r2SCAN, with HSE06's ε∞ predicts that Bi13O20 [I23] has a Reststrahlen band width (Re ε < 0) within 30–330 cm⁻¹ of 131 1/cm.